First-principles data

Zr6O (P-31m)
functional: DFT (r2SCAN)
reflectance (450 nm): 57 %
reflectance (550 nm): 58 %
reflectance (633 nm): 60 %
reflectance (650 nm): 60 %